Q: What does r²SCAN give for Zr at the (10-12)[1-210] symmetric tilt grain boundary in hcp Ru (substituting for Ru 1.3 Å from the boundary plane, one solute atom per 0.69 nm²) (remark: this method missed its lab check)?
A: The dopant or impurity segregation energy, bulk Ru substitutional site as zero (negative if trapped) is -0.38 eV.

Task: estimate the r2SCAN+rVV10 result for a (100)-cut slab of θ-Al$_{2}$O$_{3}$ (C2/m) with 6 cationic layers and vacuum on both sides (Miller indices referred to a 11.8 × 2.9 × 5.6 Å cell, 2×1 surface cell, 2 NH$_{3}$ adsorbed per 33 Å² cell on each surface) (remark: not checked against measurements).
Answer: cation layer 1–2 spacing change vs. bulk (layer 1 at surface, avg. of both sides) 0.1 %, cation layer 2–3 spacing change vs. bulk (layer 1 at surface, avg. of both sides) -0.5 % and cation layer 3–4 spacing change vs. bulk (layer 1 at surface, avg. of both sides) 0.0 %

Q: What does r2SCAN+rVV10//rev-vdW-DF2 give for the reaction Ir(C2H5)Cl2* + H* → IrCl2* + C2H6* on the Ir(111) surface (remark: this method puts whole depositions too far uphill; a bond is so stretched that an adsorbate may be little more than its pieces)?
A: The reaction energy relative to isolated adsorbed species, without coadsorbate interactions is 0.14 eV.

Q: What does HSE06 give for O on Se's site in free-standing monolayer WSSe (Janus 2H) (remark: not checked against measurements)?
A: The E$_{form}$ (neutral, O$_{2}$(g) and Se(s) reservoirs) is -1.65 eV.

Q: What does ωB97M-V//r2SCAN+rVV10 give for aniline adsorbed on 4H-SiC(0001), with one H on each top Si atom (0.98 nm² cell) (remark: not checked against measurements; on the hexagonally stacked one of this polytype's two terraces)?
A: The molecular ΔE$_{ads}$ (negative for binding) is -0.57 eV.

Task: estimate the PBEsol on r2SCAN geometries result for Ta vacancy ($\mathrm{V_{Ta}}$) diffusion in tantalum(IV) carbide (No. 225) (host-atom diffusion) (remark: not checked against measurements; activation energies built on it missed their lab check).
Answer: migration barrier in all three dimensions 5.70 eV

Task: estimate the LC-ωPBE-D3(BJ)/SMD//B3LYP-D4 with no outer waters result for the formation of trigonal-bipyramidal [ZnI(H$_{2}$O)$_{4}$]⁺(aq) from octahedral [ZnI(H$_{2}$O)$_{5}$]⁺(aq) (both singlets) (equation balanced using liquid H2O) (remark: not checked against measurements).
Answer: ΔG°(25 °C) -6.9 kJ mol⁻¹

Task: estimate the TASK result for a normal Si–Si bond in the vicinity of the Si(001)-SiO$_{2}$ interface (model no. 2) (distance from interface 1 into the Si: 1.9 Å) (remark: one site in one model; shallow levels aren't counted).
Answer: thermodynamically stable charge state across the entire band gap of Si 0.00 e

Task: estimate the HSE06 result for spinel Rh$_{2}$CuS$_{4}$ (r2SCAN-relaxed structure).
Answer: ρ₀ × λ, isotropic constant electron mean free path 24.3 ×10⁻¹⁶ Ω m²

Q: What does r²SCAN give for Sn-doped 3C-SiC (F-43m) with 3.7% of the Si sites substituted (1.8×10²¹ cm⁻³) (neutral dopants arranged periodically, fixed undoped r2SCAN cell, without spin-orbit interaction) (remark: not checked against measurements)?
A: The scattering potential of the dopant for conduction electrons (product of cell volume and r.m.s. matrix element, wave vector change 0.96 Å⁻¹, 0.89 eV from the band edge) is 3 eV Å³.

Q: What does transition-state theory on ωB97M-V//r2SCAN+rVV10 give for tetrakis(dimethylamido)hafnium adsorbed on a full inhibitor layer of iodoethane (bound by EtI → C2H5* + I*; 1.7 per nm²) on amorphous HfO2 with 6.7 OH per nm² (1.19 nm² cell, gas at 10 Pa) (remark: not checked against measurements; crowded by its periodic images; one patch of a glass that a learned potential made; with estimated vibrations)?
A: The log10 θ$_{eq}$ of the intact molecule at 250 °C, neglecting reactions is -11.7.

Task: estimate the r²SCAN result for an O atom (bonded to 3 Zn; to 4 Zn without the defect; 3.97 Å from the defect) at an O vacancy holding one H (charge -1; as H on metal; the missing O was bonded to 1 Ga and 3 Zn; nearest metals Zn at 1.5 Å, Zn at 1.6 Å, Zn at 1.8 Å, Zn at 2.0 Å and Zn at 3.3 Å) in a-Ga-Zn-O (cation ratio Ga:Zn = 1:2) (remark: not checked against measurements; a learned potential made the glass; metals trap two of the electrons, and in HSE06 such forms are almost never as stable as charge +1; without the cell's charged background, about 0.2 eV higher per unit of positive charge; with the core hole its sign may differ).
Answer: initial-state O 1s binding energy relative to the average for oxygen in the defect-free film -0.70 eV and initial-state ΔBE(O 1s) vs. the same atom without the defect -0.35 eV

Task: estimate the rev-vdW-DF2 result for BF2 adsorbed on Mo(110) (remark: this method missed its lab check).
Answer: formation energy referenced to gas-phase HF, BH$_{3}$ and H$_{2}$ -3.41 eV

Q: What does PBEsol (partly with r2SCAN force constants) + T-matrix and Boltzmann transport give for Si replacing Zn in wurtzite zinc monoxide (No. 186) (charge +2, defect conc. 1E20 cm-3, w/o free-carrier scattering) (remark: the same calculation in r2SCAN missed its lab check on dopants that give free carriers; the longest shear waves are probably too slow)?
A: The average phonon-defect relaxation rate 1/τ at 0.5 THz, mass mismatch only is 0.0040 ns⁻¹ and the average phonon-defect relaxation rate 1/τ at 1 THz, mass mismatch only is 0.059 ns⁻¹.

Q: What does HSE06 on r2SCAN geometries give for an O atom (bonded to 2 In and 2 Ga at 1.90 to 2.46 Å) in amorphous In-Ga oxide (In:Ga = 2:1) (defect-free, quenched sample 2) (remark: such values missed their lab check; a learned potential made the glass)?
A: The ¹⁷O quadrupole coupling constant (C_Q) is -3.97 MHz.

Q: What does r²SCAN give for an O atom (bonded to 1 In, 1 Ga and 2 Zn; 2.85 Å from the defect) at an O vacancy holding one H (charge -1; as H on metal; the missing O was bonded to 1 In, 1 Ga and 1 Zn; nearest metals In at 1.8 Å, Zn at 1.9 Å, Ga at 2.1 Å, In at 2.7 Å and In at 3.5 Å) in amorphous form of InGaZnO$_{4}$ (remark: not checked against measurements; a learned potential made the glass; it may ionize in a larger cell; metals trap two of the electrons, and in HSE06 such forms are almost never as stable as charge +1; without the cell's charged background, about 0.2 eV higher per unit of positive charge; with the core hole its sign may differ)?
A: The initial-state O 1s binding energy relative to the average for oxygen in the defect-free film is -0.37 eV and the initial-state ΔBE(O 1s) vs. the same atom without the defect is -0.28 eV.